DFT results

NpPt<sub>2</sub>Ge<sub>2</sub> (space group I4/mmm) was studied in LDA+SOC (remark: not the ground state), where its net moment equals 0.66 μB per atom.
Cd<sub>4</sub>Zn<sub>2</sub>S<sub>3</sub>Te<sub>3</sub> (space group Cm) ((001) in-plane biaxial strain of +1%) was studied in PET-OMat-S (machine-learned potential), where its energy relative to the unstrained cell equals 1.527 meV/atom and its mean in-plane stress, positive in tension equals 0.828 GPa.
Within evGW0@r²SCAN, Se<sub>2</sub>F (space group C2/m) is found to have a computed smallest direct gap of 1.341 eV.
Ti<sub>8</sub>Sn (space group I4/mmm) was studied in PET-MAD-S 1.6 (machine-learned potential), where its bulk modulus equals 99 GPa.